First-principles data

GeSc2S2Te2, isolated sheet, +2% in-plane biaxial strain by SevenNet-0 (machine-learned potential) → E(ε) − E(0) 5.740 meV atom⁻¹, mean in-plane 2D stress (positive = tensile) 2.326 N/m
GaN, under biaxial strain of -3% in the (11-20) plane by MACE-MPA-0+D3(BJ) (machine-learned potential) → E(ε) − E(0) 22.23 meV atom⁻¹, average in-plane normal stress (+ tensile, − compressive) -10.41 GPa
Ba2ScTaO6 (P4/mmm), under biaxial strain of +1.5% in the (110) plane by PBE → E(ε) − E(0) 5.209 meV atom⁻¹, average in-plane normal stress (+ tensile, − compressive) 3.976 GPa
TaNbO5 (Pmn21), uniaxial [010] strain of -0.5% by MACE-MPA-0 (machine-learned potential) → E(ε) − E(0) 0.242 meV atom⁻¹, stress along the uniaxial loading direction (positive for tension) -1.068 GPa
MgZnPI, isolated sheet, uniaxially strained in-plane by +3%, normal to a shortest lattice vector by LDA → E(ε) − E(0) 5.521 meV atom⁻¹, σ2D (uniaxial, tensile positive) 1.740 N/m
α-NaOH (Cmcm), -4.5% uniaxial strain along [010] by PBE → E(ε) − E(0) 2.172 meV atom⁻¹, stress along the uniaxial loading direction (positive for tension) -1.158 GPa
fluorite-type NiSi2, under biaxial strain of -2.4% in the (110) plane, other dimensions fixed by PET-OMAD-S (machine-learned potential) → E(ε) − E(0) 17.74 meV atom⁻¹, average in-plane normal stress (+ tensile, − compressive) -9.455 GPa
Ag3Cu3Sn2 (Pm), under biaxial strain of +1.5% in the (001) plane by PET-OMAD-S (machine-learned potential) → E(ε) − E(0) 3.048 meV atom⁻¹, average in-plane normal stress (+ tensile, − compressive) 1.951 GPa
HfZrNbN3 (Imm2), under uniaxial strain of +2% in the [100] direction, other dimensions fixed by PET-MAD-S 1.6 (machine-learned potential) → E(ε) − E(0) 5.215 meV atom⁻¹, stress along the uniaxial loading direction (positive for tension) 7.128 GPa
Mg2LaTaO6 (R-3), under biaxial strain of +1% in the (0001) plane by PBEsol → E(ε) − E(0) 2.337 meV atom⁻¹, average in-plane normal stress (+ tensile, − compressive) 3.157 GPa
double perovskite Cs2AgInF6 (Fm-3m), +3% uniaxial strain along [001] by r²SCAN → E(ε) − E(0) 1.778 meV atom⁻¹, stress along the uniaxial loading direction (positive for tension) 1.159 GPa
PdPb4 (Ccce), uniaxial [010] strain of +1% by MACE-MPA-0 (machine-learned potential) → E(ε) − E(0) 0.293 meV atom⁻¹, stress along the uniaxial loading direction (positive for tension) 0.323 GPa
HfNi5 (F-43m), applied [110]–[001] shear of +3% by SevenNet-0 (machine-learned potential) → E(ε) − E(0) 2.709 meV atom⁻¹, shearing stress 2.345 GPa
BaSrZrTiO6 (F-43m), +2% biaxial strain in the (001) plane, other dimensions held by MACE-MPA-0 (machine-learned potential) → E(ε) − E(0) 12.28 meV atom⁻¹, average in-plane normal stress (+ tensile, − compressive) 6.739 GPa
AlGaHfMoO8 (Cm), -2.4% biaxial strain in the (010) plane by PET-MAD-S 1.6 (machine-learned potential) → E(ε) − E(0) 15.48 meV atom⁻¹, average in-plane normal stress (+ tensile, − compressive) -8.748 GPa
AgIn3 (I4/mmm), under biaxial strain of +2% in the (001) plane, other dimensions fixed by MACE-MPA-0 (machine-learned potential) → E(ε) − E(0) 5.378 meV atom⁻¹, average in-plane normal stress (+ tensile, − compressive) 1.633 GPa
cubic Laves phase YFe2, under biaxial strain of -3% in the (111) plane by CHGNet 0.3.0 (machine-learned potential) → E(ε) − E(0) 15.37 meV atom⁻¹, average in-plane normal stress (+ tensile, − compressive) -5.267 GPa
ordered GaP0.5As0.5 (P3m1), under biaxial strain of +1.5% in the (0001) plane by GFN1-xTB (tight binding) → E(ε) − E(0) 4.498 meV atom⁻¹, average in-plane normal stress (+ tensile, − compressive) 2.025 GPa
diopside (CaMgSi2O6), under biaxial strain of -1% in the (001) plane by PBEsol → E(ε) − E(0) 1.880 meV atom⁻¹, average in-plane normal stress (+ tensile, − compressive) -2.420 GPa
ordered MoS0.5Se1.5, isolated sheet, -1.5% in-plane biaxial strain by Stillinger-Weber (force field) → E(ε) − E(0) 5.881 meV atom⁻¹, mean in-plane 2D stress (positive = tensile) -2.111 N/m
K2PdCl4 (P4/mmm), under biaxial strain of +3.6% in the (100) plane by PET-OMAD-S (machine-learned potential) → E(ε) − E(0) 6.553 meV atom⁻¹, average in-plane normal stress (+ tensile, − compressive) 0.947 GPa
ordered Ga0.5Al0.5Sb (P-4m2), uniaxial [110] strain of +3% by PBE → E(ε) − E(0) 4.662 meV atom⁻¹, stress along the uniaxial loading direction (positive for tension) 1.698 GPa
NaLiNb2O6 (R3), under biaxial strain of +0.8% in the (0001) plane by PET-OMAD-S+D3(BJ) (machine-learned potential) → E(ε) − E(0) 1.363 meV atom⁻¹, average in-plane normal stress (+ tensile, − compressive) 2.367 GPa
Fe3Co2Ni (P4/mmm), under biaxial strain of -3.6% in the (001) plane, other dimensions fixed by MEAM (force field) → E(ε) − E(0) 43.27 meV atom⁻¹, average in-plane normal stress (+ tensile, − compressive) -18.11 GPa
YScInN3 (C2/m), applied [010]–[001] shear of +0.75% by r²SCAN → E(ε) − E(0) 0.302 meV atom⁻¹, shearing stress 1.006 GPa
wurtzite BeSe, under biaxial strain of +3% in the (0001) plane by PBE → E(ε) − E(0) 21.37 meV atom⁻¹, average in-plane normal stress (+ tensile, − compressive) 3.923 GPa
CsSnI2Br (P4/mmm), under biaxial strain of +1.6% in the (001) plane by LDA (remark: doubtful) → E(ε) − E(0) 3.470 meV atom⁻¹
In2GaAlO6 (R3), uniaxial [0001] strain of +0.75% by MACE-MPA-0 (machine-learned potential) → E(ε) − E(0) 0.478 meV atom⁻¹, stress along the uniaxial loading direction (positive for tension) 1.835 GPa
monoclinic AlNbO4, applied [001]–[010] shear of +1.8% by MACE-MPA-0 (machine-learned potential) → E(ε) − E(0) 0.884 meV atom⁻¹, shearing stress 1.274 GPa
layered LiNiO2 (R-3m), -1.6% biaxial strain in the (0001) plane by PET-OMat-S (machine-learned potential) → E(ε) − E(0) 4.161 meV atom⁻¹, average in-plane normal stress (+ tensile, − compressive) -4.898 GPa
FeCoB2 (I-4m2), -0.75% biaxial strain in the (001) plane by MACE-MPA-0 (machine-learned potential) → E(ε) − E(0) 1.173 meV atom⁻¹, average in-plane normal stress (+ tensile, − compressive) -3.240 GPa
Ge3Si3N8 (Cc), +3% biaxial strain in the (010) plane, other dimensions held by PBE → E(ε) − E(0) 28.33 meV atom⁻¹, average in-plane normal stress (+ tensile, − compressive) 12.21 GPa